DFT results

reaction Ru(cymene)(tmm)* → Ru(tmm)* + cymene* on Ru(0001) precovered with 7.5 NH per nm², 1.59 nm² cell, cymene: p-cymene, tmm: trimethylenemethane by harmonic transition-state theory on rev-vdW-DF2 (remark: this method missed its lab check on clean surfaces' barriers; the layer has a lower arrangement that the search missed; the path may rise further; only an estimate, as no saddle converged; may be too fast, as any rise to the separated fragments isn't counted) → log10 of the rate constant of the forward reaction in s⁻¹ at 200 °C 4.5, log10 of the rate constant of the forward reaction in s⁻¹ at 300 °C 5.9, log10 of the rate constant of the forward reaction in s⁻¹ at 400 °C 6.9, log10 of the reactive sticking coefficient at 300 °C, neglecting site blocking by the layer -4.4
Mo((CH3)3CN)2(N(CH3)2)2* → Mo((CH3)3CN)(N(CH3)2)2* + (CH3)3CN* on Mo(321) with 5.4 CH3/nm² preadsorbed, supercell area of 1.67 nm² by harmonic transition-state theory on RPBE//rev-vdW-DF2 (remark: the layer rearranges into a higher form than its reference, and a lower one may exist; an adsorbed state may be short-lived; the barrier may be far too high, as the path may not begin at the reactant's lowest pose; the search may have missed a lower arrangement of the layer; no saddle was found on the path; may be too fast, as any rise to the separated fragments isn't counted; the reactant is unbound in this method, so this means little) → log10 of the rate constant of the forward reaction in s⁻¹ at 200 °C 0.0, log10 of the rate constant of the forward reaction in s⁻¹ at 300 °C 2.1, log10 of the rate constant of the forward reaction in s⁻¹ at 400 °C 3.6
IrCl3(ads) → IrCl2(ads) + Cl(ads) on Ir(111) at a Zn precoverage of 15.5 nm⁻², supercell area of 1.03 nm² by harmonic transition-state theory on rev-vdW-DF2 (remark: this method missed its lab check on clean surfaces' barriers; it may split as it lands; may be too fast, as any rise to the separated fragments isn't counted) → log10 of the rate constant of the forward reaction in s⁻¹ at 200 °C 11.1, log10 of the rate constant of the forward reaction in s⁻¹ at 300 °C 11.4, log10 of the rate constant of the forward reaction in s⁻¹ at 400 °C 11.6
the reaction Rh(cyclo[CCHCHCHCH])(CO)2* → Rh(CO)2* + cyclo[CCHCHCHCH]* on Rh(100) by harmonic transition-state theory on rev-vdW-DF2 (remark: this method missed its lab check on barriers; an adsorbate's ring lies on the surface, and has nearly left its metal) → log10 of the rate constant of the forward reaction in s⁻¹ at 200 °C 5.6, log10 of the rate constant of the forward reaction in s⁻¹ at 300 °C 6.9, log10 of the rate constant of the forward reaction in s⁻¹ at 400 °C 7.7
CHCN* dissociation to CH* and CN* on the mixed Ni/Si termination of NiSi(010) (b < a < c setting) by harmonic transition-state theory on optB88-vdW//rev-vdW-DF2 (remark: the same calculation in rev-vdW-DF2 missed its lab check on barriers) → log10 of the rate constant of the forward reaction in s⁻¹ at 200 °C 2.1, log10 of the rate constant of the forward reaction in s⁻¹ at 300 °C 3.9, log10 of the rate constant of the forward reaction in s⁻¹ at 400 °C 5.2, log10 k_b (s⁻¹ per site, unit coverages) at 300 °C 1.9